Simulation summary

1. −1%-strained heterostructure on GaN with the barrier sequence (AlN)_11(GaN)_2, a top contact of NbN and In incorporated in channel plane 2: DFT-PBEsol (remark: planes in order from the GaN) sheet density 31.2 10¹²/cm², mean barrier height 1.65 eV, least buckling of a nitride plane 0.57 Å, depth of the electron gas 3.54 Å, subband splitting 0.960 eV